With DFT-HSE06, we obtain for Al3InNPAs2 (space group Amm2) a calculated energy band gap of 0.00 eV. With PBEsol+SOC, we obtain for Zr3Nb3SiAs2 (space group P-62m) a calculated energy band gap of 0.00 eV. Calculations on YTaO4 (yttrium tantalate) (space group I-4m2) (using the ScTaO4 cell parameters) with DD-r2SCANH yield a calculated energy band gap of 5.19 eV. Experimentally, YTaO4 (phase not stated) has an optical gap of 5.1 eV (undoped, absorption and luminescence spectra). Calculations on lanthanum zinc silicide (La2ZnSi) (space group Amm2) (using the La2AlSi cell parameters) with DFT-HSE06 yield a DOS near EF (about ±0.2 eV) of 0.699 states/eV per atom and an average vF of 2.451 10⁵ m/s. With DFT-HSE06, we obtain for hafnium gallium oxide (Hf2GaO) (space group R3m) a volume of 15.4 A^3/atom. With DFT-r2SCAN, we obtain for platinum silver phosphide (Pt5AgP) (space group P4/mmm) a ΔHf of -0.22 eV per atom. With DFT-PBEsol, we obtain for GaPbIO6 (space group P312) ((0001) in-plane biaxial strain of +1%) (remark: without LO-TO splitting) a highest phonon wavenumber at q = 0 (without LO–TO splitting) of 658 cm⁻¹. With DFT-r2SCAN, we obtain for AcCuSeO6 (space group P312) (remark: doubtful) a hole eff. mass (directional harmonic avg.) of 5.419 m_e.